{"compound": "titanium (Ti)", "space_group": "P6₃/mmc, #194", "system": "Al_Ti defect", "method": "optB86b-vdW on r2SCAN geometries", "remark": "not checked against measurements", "dissolution energy of Al, referenced to bulk Al [eV]": -0.88}
{"compound": "tetragonal zirconia", "system": "Coᵢ defect", "method": "DD-RSH-CAM", "remark": "a lower state may be missing; less sure for a partly filled d or f shell; this method missed its lab check", "(+5/+3) charge transition level above the VBM [eV]": 2.15, "(+5/+3) charge transition level below the CBM [eV]": 4.52, "(+3/+2) charge transition level above the VBM [eV]": 2.27, "(+3/+2) charge transition level below the CBM [eV]": 4.40, "(+2/+1) charge transition level above the VBM [eV]": 4.82, "(+2/+1) charge transition level below the CBM [eV]": 1.84}
{"compound": "ruthenium (0001) surface, bare before adsorption, with 23.8 × 10¹⁴ F atoms/cm² adsorbed", "system": "removal of one surface atom as RuF5(g), simulation cell with a 0.76 nm² cross-section parallel to the surface", "method": "rev-vdW-DF2//r2SCAN+rVV10", "remark": "not checked against measurements; a rebuilt layer, which a real surface needn't reach; an upper bound", "removal energy at the easiest site found, with any ligands taken from the surface [eV]": 1.91}
{"compound": "first-formed intermediate in the aqueous reaction of HF with the SiO₂ model cluster Si(OH)₃-OSiH₃ that cleaves the silicon–oxygen bond", "system": "1 further explicit water, etchant at 1 mol/L, associative path; at this point: adduct", "method": "B3LYP-D4/C-PCM", "Si–O distance to the leaving group [Å]": 1.653, "interatomic distance between Si and F in the new bond [Å]": 1.700, "angle subtended at the central atom by the added group and the leaving group [degrees]": 95}
{"compound": "dissociative (e,2e) reaction of gas-phase TaCl₂ leading to neutral TaCl and the Cl⁺ ion", "method": "PBE0-D3(BJ)//ωB97X-D3(BJ)", "remark": "not checked against measurements; includes a large, rough spin-orbit shift; a ground state's spin is unsure", "reaction threshold energy from thermochemistry at 0 K [eV]": 18.25}
{"compound": "In_Mo defect in a free-standing 2H-MoSe₂ monolayer", "method": "rev-vdW-DF2", "favoured charge state q for EF in the middle of the gap [e]": 0.00}
{"compound": "reaction GeH₂(NH₂)₂(g) + e⁻ → GeH₂(NH₂)(g) + NH₂⁻(g)", "method": "ωB97M-V//ωB97X-D3(BJ)", "remark": "not checked against measurements", "reaction threshold energy from thermochemistry at 0 K [eV]": 2.90}
{"compound": "wurtzite gallium nitride", "space_group": "P6₃mc, #186", "system": "Oᵢ defect, q = +1, S = 1/2, no electron-phonon scattering, defect density 1e20 cm⁻³, orientational average", "method": "r2SCAN + T-matrix and Boltzmann transport", "remark": "this method missed its lab check on dopants that give free carriers; the defect's scattering is probably a little low; leaves out scattering by the defect's spin or reorientation", "κL at 200 K [W m⁻¹ K⁻¹]": 203, "κL at 400 K [W m⁻¹ K⁻¹]": 105, "κL at 600 K [W m⁻¹ K⁻¹]": 73.6}
{"compound": "a-InGaZnO₄ (cooling rate 270 K/ps)", "system": "Zn atom (with a share of the trapped electrons; neighbours O at 1.91, 2.00 and 2.36 Å; nearest metal Zn at 2.50 Å; 1.67 Å from the defect) at an O vacancy holding one H (charge -1; as H on metal; the missing O was bonded to 1 In, 1 Ga and 2 Zn; nearest metals Zn at 1.7 Å, Zn at 1.8 Å, Ga at 1.8 Å, In at 2.6 Å and Zn at 3.3 Å)", "method": "DFT-r2SCAN", "remark": "not checked against measurements; a learned potential made the glass; it may ionize in a larger cell; metals trap two of the electrons, and in HSE06 such forms are almost never as stable as charge +1; without the cell's charged background, about 0.2 eV higher per unit of positive charge; with the core hole its sign may differ", "Zn 1s BE shift (initial state only) vs. mean Zn BE of the defect-free film [eV]": 0.59, "Zn 1s BE shift (initial state only, same atom, defective minus pristine) [eV]": 0.38}
{"compound": "reaction [Pb(NH₃)₂(H₂O)₂]²⁺ + NH₃ ⇌ [Pb(NH₃)₃(H₂O)₂]²⁺ in aqueous solution", "method": "LC-ωPBE-D3(BJ)/SMD//B3LYP-D4 with no outer waters", "remark": "the same calculation in ωB97M-V/SMD missed its lab check; the method's mean absolute error on like measurements is 8.8 log units", "log10 of the association constant at 25 °C": 2.0}
{"compound": "bare Si(100), with buckled dimers (p(2×2))", "system": "etch step (*Si)2(*SiF)SiF → the surface without it + SiF2(g) (SiF2 leaving, with its neighbour's F; once the site has reacted with 1 F2), 1.18 nm² cell", "method": "rev-vdW-DF2//r2SCAN+rVV10", "remark": "not checked against measurements; for the first to leave a perfect terrace; it's only for a move to another site; its electronic state is in doubt; other bonds change too", "reaction energy to the adsorbed products, before desorption [eV]": 2.75}
{"compound": "gas-phase dissociation BF3(thf) → BF3 + THF", "system": "thf: tetrahydrofuran", "method": "PBE0-D3(BJ)//ωB97X-D3(BJ)", "remark": "not checked against measurements", "bond dissociation energy at 0 K [eV]": 0.67}
{"compound": "Al- and Ta-codoped o-Hf₀.₅Zr₀.₅O₂ (Pca2₁), Al at 6.25% and Ta at 6.25% of the cation sublattice", "system": "0 GPa, Hf₁₄Zr₁₄Al₂Ta₂O₆₄ quasirandom supercell, single configuration", "method": "DFT-PBEsol", "remark": "not checked against measurements", "K_VRH [GPa]": 198, "isotropic aggregate shear modulus, (GV + GR)/2 [GPa]": 101}
{"compound": "amorphous oxide with a metal composition of In:Ga:Zn = 1:1:2", "system": "O atom (bonded to 2 Ga and 1 Zn; 3.54 Å from the defect) at interstitial H (charge -1; as H on metal; nearest metals Ga at 1.6 Å, Zn at 2.1 Å, Ga at 2.6 Å, Zn at 2.7 Å and Ga at 3.1 Å)", "method": "LAK on r2SCAN geometries", "remark": "such values missed their lab check; a learned potential made the glass; usually not the lowest form at this charge", "¹⁷O quadrupolar coupling constant C_Q [MHz]": 4.33}
{"compound": "reaction CF₃CF=CH₂(g) → CF₃CCH₂(g) + F(g)", "system": "parent molecule: 2,3,3,3-tetrafluoropropene", "method": "r2SCAN-D4//ωB97X-D3(BJ)", "remark": "not checked against measurements", "bond dissociation energy at 0 K [eV]": 5.14}
{"compound": "RuCp2 adsorbed on hydroxylated bixbyite In2O3(111), with 3.4 bridging OH per nm²", "system": "coverage 0.56 per nm², intact", "method": "r2SCAN+rVV10", "adsorbate net charge from Bader analysis [e]": 0.03, "vacuum level shift upon adsorption [eV]": -0.12}
{"compound": "monoclinic HfO2(001) on amorphous SiO2", "system": "O atom (bonded to 1 Si at 1.64 Å and 2 Hf at 2.15 to 2.23 Å; 2.2 Å from the defect's centre; 0.1 Å into the amorphous SiO2 from the interface) at an O vacancy with added 2 H (charge 0; 0.3 Å into the amorphous SiO2 from the interface) in a stack", "method": "r2SCAN ΔSCF on HSE06 geometries", "remark": "atoms' shifts narrowly missed their lab check; one small model of the interface; atoms move off their sites", "O 1s binding energy shift with respect to the same atom without the defect [eV]": -0.04}
{"compound": "gas-phase dissociation InCl(OiPr) → In(OiPr) + Cl", "method": "CCSD(T)//ωB97X-D3(BJ)", "remark": "not checked against measurements", "bond dissociation energy at 0 K [eV]": 1.95}
{"compound": "gas-phase dissociation InMe2(iPr) → InMe2 + iPr", "method": "ωB97M-V//ωB97X-D3(BJ)", "remark": "not checked against measurements", "bond dissociation energy at 0 K [eV]": 2.29}
{"compound": "additional zinc atom in the amorphous Ta₂N matrix", "system": "atom relaxed after insertion at the largest voids, unweighted mean over sites", "method": "DFT-r2SCAN", "remark": "a learned potential made the glass", "Bader charge of Zn at the saddle point of the lowest-barrier hop [e]": -0.36, "Bader volume of Zn at the saddle point of the lowest-barrier hop [Å³]": 15.3, "local magnetic moment of Zn at the transition state of the lowest-barrier jump [μ_B]": 0.0, "dNN(Zn) at the saddle point of the lowest-barrier hop [Å]": 2.18}
{"compound": "Si₃Ge (space group P-4m2) with 12.5% of the Ge atoms replaced by Te (1.5×10²¹ cm⁻³)", "system": "atomically ordered alloy, neutral dopants on a regular lattice, r2SCAN cell of the dopant-free crystal, SOC off", "method": "DFT-r2SCAN", "remark": "not checked against measurements; the sampled k-points may miss some valleys", "EF − EC (undoped host with the same number of electrons in jellium) [eV]": 0.711}
{"compound": "Zn/Hf co-substituted wurtzite Al₀.₇₅Sc₀.₂₅N with cation-site fractions of 8.33% Zn and 8.33% Hf", "system": "fully relaxed, single Al₂₈Sc₁₂Hf₄Zn₄N₄₈ SQS, single domain", "method": "DFT-r2SCAN", "remark": "not checked against measurements", "elastic stiffness C11 [GPa]": 298, "elastic stiffness C12 [GPa]": 143, "elastic stiffness C13 [GPa]": 130, "elastic stiffness C33 [GPa]": 210, "elastic stiffness C44 [GPa]": 94}
{"compound": "CaAuAl", "space_group": "Pnma, #62", "system": "at the r2SCAN equilibrium geometry, lattice constants ordered b < a < c", "method": "DFT-r2SCAN", "product of bulk resistivity and electron mean free path for current along a, with constant mean free path [×10⁻¹⁶ Ω m²]": 26.2, "ρλ along the b axis at constant λ [×10⁻¹⁶ Ω m²]": 16.7, "ρ₀λ product along c (constant mean free path approximation) [×10⁻¹⁶ Ω m²]": 19.7, "resistivity-mean free path product ρλ in the constant-λ approximation (from the orientationally averaged conductivity) [×10⁻¹⁶ Ω m²]": 20.1}
{"compound": "Si-H cleavage by HF₂⁻(aq) in Si(SiH₃)(OH)₂-H (cluster model for Si)", "system": "3 added explicit waters, c(etchant) = 1 mol/L, along the associative path", "method": "DLPNO-CCSD(T)/CBS//B3LYP-D4 plus ωB97M-V/SMD solvation", "remark": "this method missed its lab check; the change with temperature is unreliable", "log10 k (Eyring, per bond, k in s⁻¹, 80 °C, 1 M etchant)": 3.1}
{"compound": "dissociation step *CCCC → *CCC + *C on the (111) facet of Ir", "method": "harmonic transition-state theory on r2SCAN+rVV10//rev-vdW-DF2", "remark": "the same calculation in rev-vdW-DF2 missed its lab check on barriers", "log10(kf/s⁻¹) at 200 °C": 2.6, "log10(kf/s⁻¹) at 300 °C": 4.4, "log10(kf/s⁻¹) at 400 °C": 5.8, "log10 of the reverse reaction rate per site in s⁻¹ at unit coverages and 300 °C": -1.0}
{"compound": "amorphous oxide with a metal composition of In:Ga:Zn = 1:3:2", "system": "Zn atom (bonded to 5 O; to 4 O without the defect; 3.69 Å from the defect) at an O vacancy holding one H (charge -1; as H on metal; the missing O was bonded to 1 In, 1 Ga and 1 Zn; nearest metals Zn at 1.8 Å, In at 2.3 Å, Ga at 2.8 Å, Zn at 3.2 Å and Ga at 3.5 Å)", "method": "DFT-r2SCAN", "remark": "not checked against measurements; a learned potential made the glass; metals trap two of the electrons, and in HSE06 such forms are almost never as stable as charge +1; includes a lasting rearrangement of the glass; without the cell's charged background, about 0.2 eV higher per unit of positive charge; with the core hole its sign may differ", "Zn 1s BE shift (initial state only) vs. mean Zn BE of the defect-free film [eV]": 0.12, "Zn 1s BE shift (initial state only, same atom, defective minus pristine) [eV]": -0.28}
{"compound": "a-TiO₂ slab with 4.1 surface OH per nm²", "system": "reaction MoCl5 → MoCl4* + Cl* at a full inhibitor layer of acetic acid (bound by AcOH + OH* → C2H3O2* + H2O; 4.1 per nm²), cell footprint 1.46 nm²", "method": "r2SCAN+rVV10", "remark": "one patch of a glass that a learned potential made", "transition-state Mo–O distance (reacting atoms) [Å]": 1.76, "transition-state Cl–Ti distance (reacting atoms) [Å]": 2.26, "transition-state Mo–Cl distance (reacting atoms) [Å]": 3.36, "transition-state O–Ti distance (reacting atoms) [Å]": 2.17}
{"compound": "electron ionization of gaseous LaH with loss of a neutral hydrogen atom to leave La⁺ + 2e⁻", "method": "r2SCAN-D4//ωB97X-D3(BJ)", "remark": "not checked against measurements; an atom's spin-orbit lowering may be too small", "reaction threshold energy from thermochemistry at 0 K [eV]": 8.16}
{"compound": "a-HfO₂ slab with 6.7 surface OH per nm²", "system": "inhibitor layer of acetylacetone (enol) (bound by Hacac + OH* → C5H7O2* + H2O), cell footprint 1.19 nm²", "method": "r2SCAN+rVV10", "remark": "this method missed its lab check on layers' densities and losses; one patch of a glass that a learned potential made", "coverage-dependent reaction energy per added molecule (0 to 0.8 molecules per nm²) [eV]": -0.73, "coverage-dependent reaction energy per added molecule (0.8 to 1.7 molecules per nm²) [eV]": -0.56, "coverage-dependent reaction energy per added molecule (1.7 to 2.5 molecules per nm²) [eV]": -0.67, "coverage-dependent reaction energy per added molecule (2.5 to 3.3 molecules per nm²) [eV]": -0.37, "coverage-dependent reaction energy per added molecule (3.3 to 4.2 molecules per nm²) [eV]": 0.62}
{"compound": "bare TiSi₂ (001) substrate (C54 phase)", "system": "surface Ti atom (bonded to 8 Si, and to O of the adsorbate; 0.1 Å above the adsorbate-free surface's top heavy atom; one of 2 alike) beside intact adsorbed MoO2Cl2, θ = 0.64 nm⁻²", "method": "r2SCAN+rVV10", "remark": "the thin slab distorts; the surface is metastable, as it has a lower form; partly dissociated, with a bond stretched by over 18%; at best metastable, as a reacted form is lower", "length of the shortest titanium–silicon bond [Å]": 2.65, "Ti-Si bond length (max) [Å]": 2.87, "length of the Ti-O bond to the adsorbed species [Å]": 1.87}
{"compound": "amorphous In-Ga-Zn oxide (In:Ga:Zn = 3:1:1)", "system": "O atom (bonded to 4 In; 3.75 Å from the defect) at an O vacancy holding one H (charge -1; as H on metal; the missing O was bonded to 3 In; nearest metals In at 1.8 Å, In at 2.0 Å, In at 2.5 Å, Zn at 2.6 Å and In at 3.6 Å)", "method": "DFT-r2SCAN", "remark": "such values missed their lab check; a learned potential made the glass; metals trap two of the electrons, and in HSE06 such forms are almost never as stable as charge +1", "¹⁷O quadrupolar coupling constant C_Q [MHz]": -1.30, "asymmetry ηQ of the quadrupole coupling tensor": 0.66}
{"compound": "GeAsSe", "space_group": "Pnna", "system": "interstitial Ni, in the growth that favours it most, with chemical potentials relative to the elements of -0.64 eV for Ni", "method": "r2SCAN+rVV10 with HSE06 band edges", "remark": "a lower state may be missing; the defect may not keep this charge in a larger cell; not checked against measurements", "formation energy (charge +3, Fermi level at VBM) [eV]": 0.73}